First-principles data

HSE predicts that interstitial C near the interface of HfO2/SiO2 on Si(001) (model 2) (0.1 Å into the amorphous SiO2 from interface 3, the second interface of SiO2 with HfO2, bonded to 2 O + 1 Si at charge +2, bonded to 1 Hf + 1 O + 1 Si at charge -1) (remark: one site in one model; this method missed its lab check) has an isotropic C-13 hyperfine coupling of the atom with the most spin at charge state -1 of 51.7 MHz.

r²SCAN gives a Zn atom (bonded to 4 O; 3.80 Å from the defect) at an O vacancy with one H 2.1 Å away (charge -1; as H on metal; the missing O was bonded to 1 Ga and 2 Zn; the metals nearest to the vacant site are Ga at 1.4 Å, Zn at 1.7 Å, Zn at 1.7 Å, Zn at 2.9 Å and Ga at 3.2 Å) in amorphous oxide of Ga and Zn in the atomic ratio 1:5 (remark: such values missed their lab check; a learned potential made the glass; metals trap two of the electrons, and in HSE06 such forms are almost never as stable as charge +1) a ⁶⁷Zn quadrupolar coupling constant C_Q of 19.7 MHz and an asymmetry parameter η of the electric field gradient tensor of 0.66.

HSE predicts that a complex of W incorporated on the Hf sublattice and an O vacancy in HfZrO4 in No. 7 (polar orthorhombic phase, Hf and Zr in alternate (001) planes, charge +1, spin 1/2, on the O site with 2 Hf and 2 Zr at a mean 2.19 Å, about C1 symmetry, nucleus: O with 1 W at 1.94 Å, 1 Hf at 2.19 Å and 1 Zr at 2.21 Å, 1.94 Å from the atom with the most spin) has a principal component of A(¹⁷O) with the smallest absolute value of 5.90 MHz, an intermediate-magnitude principal value of the ¹⁷O hyperfine tensor of 8.65 MHz, a largest-magnitude principal value of the ¹⁷O hyperfine tensor of -15.0 MHz and a core correction A_1c to the ¹⁷O Fermi-contact hyperfine coupling of 3.41 MHz.

ωB97M-V/SMD//B3LYP-D4 with no outer waters gives aqueous [Ga(C6H15NO3)(H2O)5]³⁺ (octahedral, singlet, ligand bound by 1 alcohol O, protonated at alcohol O ×2 and amine N; ligand, in any protonation state: triethanolamine) a WBI(Ga–O_alcohol) of 0.63, a lowest Ga–H2O bond order (Wiberg) of 0.35 and a largest Ga–O(water) Wiberg bond index of 0.40.

transition-state theory on r²SCAN+rVV10 predicts that the etch step (*N)2(*NH)SiCl + HF(g) + HF(g) → (*N)2SiClF + *NH2 + HF(g) (HF breaking the Si-N back bond (to *NH), with a second HF as the proton's relay) on β-Si3N4(0001) with 6.0 Cl and 6.0 NH per nm² (1.50 nm² cell) (remark: this method missed its lab check on barriers; a higher saddle may lie on the way; the path runs on past a lower adduct; the products lie above the transition state) has a decadic logarithm of the barrier-crossing rate constant in s⁻¹ from the adsorbed state at 25 °C of -16.7, a decadic logarithm of the barrier-crossing rate constant in s⁻¹ from the adsorbed state at 250 °C of -4.5 and a decadic logarithm of the barrier-crossing rate constant in s⁻¹ from the adsorbed state at 600 °C of 1.9.

PBEsol (partly with r²SCAN force constants) + T-matrix and Boltzmann transport gives vanadium incorporated on the Ga sublattice in β-Ga2O3 in No. 12 (octahedral Ga site, +2 charge state, free-carrier scattering neglected, defect concentration 1×10²⁰ cm⁻³) (remark: the same calculation in r2SCAN missed its lab check on dopants that give free carriers; the change in the bonds probably reaches beyond the atoms calculated; the longest shear waves are probably too slow) an average defect scattering rate of 1 THz phonons from mass contrast alone of 0.0066 ns⁻¹.

LDA predicts that rutile TiO2 with 1 Y for Ti and 1 P for Ti in 16 formula units (lowest arrangement found, stress-free, space group P1, the ideal rutile cell's axes a ≤ b) (remark: not checked against measurements; the rutile cell can't hold a distortion that may lower it; the cell is polar, so this may be a frozen ferroelectric's response; undoped rutile TiO2 comes out much too soft; includes local shifts around the defects) has an ionic polarization calculated from formal charges of 11.3 μC/cm2.

harmonic transition-state theory on optB88-vdW//rev-vdW-DF2 gives the surface reaction BH2N(C(CH3)(NCH3))(CH3)(ads) → BHN(C(CH3)(NCH3))(CH3)(ads) + H(ads) on Co(0001) (remark: the same calculation in rev-vdW-DF2 missed its lab check on barriers; a lower, chelated state may have been missed) a lg(k_fwd/s⁻¹) at 200 °C of 10.1, a lg(k_fwd/s⁻¹) at 300 °C of 10.6 and a lg(k_fwd/s⁻¹) at 400 °C of 11.0.

r²SCAN+rVV10 predicts that the S_O substitutional defect near the interface of amorphous HfO2 on 1L WS2 (0.7 Å from interface 1 in a-HfO2, coordinated by 2 Hf) (remark: one site in one model; not converged with the cell's size; the same calculation in HSE06 missed its lab check) has an effective correlation energy U for defect charge q = +1 of -0.60 eV.

PBEsol on HSE06 geometries predicts that a Si dangling bond (backed by three Si, a model of the Pb1 centre) with added S (charge +1; at the interface; nearest its centre are S at 1.1 Å, Si at 1.1 Å and Si at 2.4 Å) in a stack of SiO2 on Si(001) (remark: atoms' shifts narrowly missed their lab check; one small model of the interface) has an initial-state O 1s binding energy shift due to the defect, for a single atom 4.0 Å from the defect centre of 0.24 eV, an initial-state Si 2p binding energy shift due to the defect, for a single atom 4.2 Å from the defect centre of 0.14 eV, an initial-state O 1s core-level shift (CLS) in binding energy due to the defect for a single atom at 4.2 Å from its centre (lower in value of 2 inequivalent sites there) of 0.13 eV, an initial-state ΔBE(O 1s) due to the defect (single atom, higher ΔBE of 2 site types 4.2 Å from defect center) of 0.19 eV and an initial-state Si 2p binding energy shift due to the defect, for a single atom 4.6 Å from the defect centre of 0.32 eV.

r²SCAN gives an In atom (with a share of the trapped electrons; neighbours O at 2.12, 2.19 and 2.28 Å; H at 2.18 Å; nearest metal In at 2.87 Å; 2.06 Å from the defect) at an O vacancy holding one H (charge -1; as H on metal; the missing O was bonded to 1 In and 2 Ga; nearest metals Ga at 1.8 Å, In at 2.1 Å, Ga at 2.4 Å, In at 3.0 Å and Ga at 3.6 Å) in amorphous oxide of In and Ga in the atomic ratio 1:2 (remark: not checked against measurements; a learned potential made the glass; it may ionize in a larger cell; metals trap two of the electrons, and in HSE06 such forms are almost never as stable as charge +1; without the cell's charged background, about 0.2 eV higher per unit of positive charge; with the core hole its sign may differ) an initial-state In 1s core-level binding energy shift relative to the In average in the defect-free film of 0.03 eV and an initial-state contribution to the In 1s binding energy shift, referenced to the same atom with no defect present of -0.20 eV.

HSE predicts that Li migration by the vacancy mechanism in MgO in Fm-3m (path: the lowest for long-range travel, on Mg's site, paired with a vacancy of Mg, charge -3) (remark: the pair may not be bound; a rival form or path lies close; not checked against measurements) has a migration volume (positive if pressure raises the barrier) of 5.7 Å^3, a lowest slope of migration energy vs. tensile biaxial strain in the (001) plane among hop orientations of -93 meV/%, a strain derivative of the migration barrier for biaxial strain in the (001) plane (tensile positive), maximum over orientations of -74 meV/%, a lowest (signed) strain coefficient of the migration energy among orientations, under uniaxial tension along [110] of -113 meV/% and a max. dE_m/dε over orientations (uniaxial stress ∥ [110], tensile ε > 0) of 24 meV/%.

ωB97X-D3(BJ) gives the transition state of the gas-phase ligand exchange Ir(acac)(cod) + AlI3 → Ir(cod)I + Al(acac)I2 (singlet path, step 2 of 2; acac: acetylacetonate, cod: 1,5-cyclooctadiene) a separation of the aluminum and oxygen atoms between which the reaction forms a bond of 1.76 Å and an Al–O Mayer BO (bond made in the reaction) of 0.99.

r²SCAN+rVV10 predicts that polar orthorhombic (Pca21) ZrO2 with N on 1.56% of the anion sites and Cl on 1.56% of the anion sites (stress-free, Zr32O62NCl cell, lowest unconstrained path found for polarization reversal in 32 formula units) has a V_TS per cation of 34.30 Å^3 and a calculated bandgap (at the transition state) of 4.3 eV.

RPBE on r²SCAN geometries predicts that an additional lithium atom in the amorphous W50Si20N30 matrix (atom relaxed after insertion at the largest voids, unweighted mean over sites) (remark: the same calculation in r2SCAN missed its lab check; a learned potential made the glass; single hops understate the barrier to diffusion) has a lowest barrier for a single hop of 1.55 eV and an E_sol at the saddle point of the easiest hop, referenced to bulk Li of 1.13 eV.

r²SCAN+rVV10 predicts that anion-site S-doped (4.17%) layered hexagonal Zn0.67Mg0.33O, constrained flat (0 GPa, Zn32Mg16O46S2 quasirandom supercell, single configuration) has a volume per cation of 22.84 Å^3 and a lattice parameter ratio c/a of 1.279.